Simulation summary

| formula | system | theory | remark | formation energy at the VBM for charge state 0 [eV] | formation energy at the VBM for charge state -1 [eV] | formation energy at the VBM for charge state -2 [eV] |
|---|---|---|---|---|---|---|
| B-Ta2O5 | Y_Ta center, in the growth that favours it most | r²SCAN with HSE06 band edges | further charges may be stable | 4.76 | 5.61 | 6.80 |